DFT results

r²SCAN predicts that Cd₃Zn₄Se₇ [R3m] (+2% biaxial strain in the (0001) plane, other dimensions held) has a computed direct gap Eg,dir of 1.165 eV.